Computed values

HgCd3S3Se (space group P3m1) / Stillinger-Weber (force field) (remark: without LO-TO splitting) / highest Γ-point phonon frequency: 368 cm-1
tantalum tungsten nitride (TaWN2) (space group #156), biaxially strained by +1.6% in the (0001) plane / DFT-PBE / V/N: 13 Å3/atom